DFT results

Ta_4 cluster on 1L-MoTe2, lowest in energy among the heaped or upright isomers; r²SCAN+rVV10; shortest Ta-Ta distance within the cluster 2.60 Å; shortest distance to a surface Te atom 2.69 Å; net Bader charge on the cluster 1.60 e; net Hirshfeld spin moment on the cluster 0.1 μB; adhesion energy against the free cluster frozen in this shape (positive if bound) 4.03 eV